| crystal | theory | bulk modulus K [GPa] |
|---|---|---|
| B27 TiSi | r²SCAN+rVV10 | 158 |